Computed values

[DFT-PBEsol] ordered Co₂Si₀.₂₅Ge₀.₇₅ (Pm3̄m) (remark: doubtful): magnetic moment = 0.15 μB per atom